DFT results

Task: estimate the r2SCAN+rVV10 result for the reaction P-O + HBr → P-Br + H-O of one molecule with one P-O bond in phosphosilicate glass with one P to eight Si (modelled as Si32P4O74) (at one 1.6 Å bond picked for a low transition state, with the attacked P bonded to 4 O, and the leaving O to 2 P at an angle of 133° to the bond, at the transition state) (remark: the glass is a bond-switching model; other bonds change too; the highest of 2 saddles; a higher saddle may lie on the way).
Answer: Bader charge on the attacked P atom 3.23 e, QTAIM charge of the leaving O atom -1.49 e, Bader effective charge of the Br atom originating from the molecule -0.24 e and net atomic charge of the transferred H from Bader analysis 0.69 e